- structurally rearranged, initially clean (001) face of monoclinic HfO2 that has adsorbed 8.5 HCl molecules per square nanometer, removal of one surface atom as H2O(g), surface area of 1.05 nm² per cell: RPBE//r2SCAN+rVV10 (remark: not checked against measurements; a rebuilt layer, which a real surface needn't reach; an upper bound) energy required for removal at the least strongly held site found, any ligands being taken from the surface 1.47 eV
- Si(111)-H surface (one H on each top Si atom) at an adsorbed HCl coverage of 1.7 per nm², removal of one surface atom as SiCl2(g), surface area of 1.15 nm² per cell: rev-vdW-DF2//r2SCAN+rVV10 (remark: not checked against measurements; a rebuilt layer, which a real surface needn't reach; an upper bound) energy required for removal at the least strongly held site found, any ligands being taken from the surface 4.43 eV
- Si0.5Ge0.5(100)-(2×1):H surface (one H on each dimer atom) with 6.5 O per nm² then adsorbed, removal of one surface atom as SiH(g), surface area of 1.23 nm² per cell: RPBE//r2SCAN+rVV10 (remark: not checked against measurements; a rebuilt layer, which a real surface needn't reach; an upper bound; one random arrangement of the alloy) energy required for removal at the least strongly held site found, any ligands being taken from the surface 5.43 eV
- AlN(0001) with a mixed termination of 75% Al–NH2 and 25% Al–NH3, after F replaces 6.0 × 10¹⁴ NH2 per cm², removal of one surface atom as AlF3(g), surface area of 1.00 nm² per cell: HSE06//r2SCAN+rVV10 (remark: not checked against measurements; an upper bound; the polar slab has an unscreened field) energy required for removal at the least strongly held site found, any ligands being taken from the surface 7.69 eV
- S adsorbed on clean RuAl(110), coverage 8.0 nm⁻², removal of one surface atom as Ru(g), surface area of 1.00 nm² per cell: rev-vdW-DF2//r2SCAN+rVV10 (remark: not checked against measurements; an upper bound; r2SCAN+rVV10's magnetism here may be an artefact) energy required for removal at the least strongly held site found, any ligands being taken from the surface 8.64 eV
- Cu(111) + 13.7 Cl/nm² (adsorbed on the bare surface), removal of one surface atom as Cu(g), surface area of 0.66 nm² per cell: RPBE//r2SCAN+rVV10 (remark: not checked against measurements; a rebuilt layer, which a real surface needn't reach; an upper bound) energy required for removal at the least strongly held site found, any ligands being taken from the surface 4.11 eV
- W(110) + 4.7 F/nm² (adsorbed on the bare surface), removal of one surface atom as WF4(g), surface area of 0.85 nm² per cell: RPBE//r2SCAN+rVV10 (remark: not checked against measurements; an upper bound) energy required for removal at the least strongly held site found, any ligands being taken from the surface 5.29 eV
- monolayer MoS2, after replacing 11.5 S per nm² by O, removal of one surface atom as MoO3(g), 1.40 nm² cell: RPBE//r2SCAN+rVV10 (remark: not checked against measurements; an upper bound; its electronic state is in doubt) energy required for removal at the least strongly held site found, any ligands being taken from the surface 8.48 eV
- Ru(0001) precovered with 1/4 ML O in hcp hollow sites (2×2) after adsorption of 11.9 F atoms per nm², removal of one surface atom as RuO2F2(g), surface area of 1.01 nm² per cell: RPBE//r2SCAN+rVV10 (remark: not checked against measurements; a rebuilt layer, which a real surface needn't reach; an upper bound) energy required for removal at the least strongly held site found, any ligands being taken from the surface 3.67 eV
- La2O3 (0001) facet (hexagonal phase, hydroxylated with OH, rearranged) after an areal HF uptake of 6.7 nm⁻², removal of one surface atom as LaF3(g), surface area of 1.20 nm² per cell: rev-vdW-DF2//r2SCAN+rVV10 (remark: not checked against measurements; a rebuilt layer, which a real surface needn't reach; an upper bound) energy required for removal at the least strongly held site found, any ligands being taken from the surface 5.22 eV
- initially bare TiN(100), after adsorbing 5.6 O per nm², removal of one surface atom as TiO2(g), 0.71 nm² cell: r2SCAN+rVV10 (remark: not checked against measurements; a rebuilt layer, which a real surface needn't reach; an upper bound) energy required for removal at the least strongly held site found, any ligands being taken from the surface 10.36 eV
- hydroxylated α-Al2O3(0001) (15.3 μ-OH nm⁻²) after adsorbing 0.7 HCl nm⁻², removal of one surface atom as H2O(g), surface area of 1.37 nm² per cell: r2SCAN+rVV10 (remark: not checked against measurements; an upper bound) energy required for removal at the least strongly held site found, any ligands being taken from the surface 1.40 eV
- F adsorbed on clean InP(110), coverage 16.3 nm⁻², removal of one surface atom as PF3(g), surface area of 1.47 nm² per cell: r2SCAN+rVV10 (remark: not checked against measurements; a rebuilt layer, which a real surface needn't reach; an upper bound) energy required for removal at the least strongly held site found, any ligands being taken from the surface 0.56 eV
- structurally rearranged OH-functionalized amorphous InGaZnO4 surface following OH-to-Cl ligand exchange at 1.7 nm⁻², removal of one surface atom as ZnCl2(g), surface area of 1.16 nm² per cell: rev-vdW-DF2//r2SCAN+rVV10 (remark: not checked against measurements; an upper bound; one patch of a glass that a learned potential made) energy required for removal at the least strongly held site found, any ligands being taken from the surface 4.07 eV
- initially bare Al(111), after adsorbing 21.8 H per nm², removal of one surface atom as AlH3(g), 0.83 nm² cell: r2SCAN+rVV10 (remark: not checked against measurements; a rebuilt layer, which a real surface needn't reach; an upper bound) energy required for removal at the least strongly held site found, any ligands being taken from the surface 2.13 eV
- N-adsorbed Ge(100) (θ = 1.6 N/nm², clean starting surface: p(2×2), buckled dimers), removal of one surface atom as Ge(g), surface area of 1.28 nm² per cell: RPBE//r2SCAN+rVV10 (remark: not checked against measurements; a rebuilt layer, which a real surface needn't reach; an upper bound) energy required for removal at the least strongly held site found, any ligands being taken from the surface 3.78 eV